Computed values

When InGaP₆O₁₈ [P1] is calculated with r2SCAN+D3(BJ) (remark: doubtful: it includes the strain energy of another functional's geometry), the heat of formation is -2.21 eV/atom.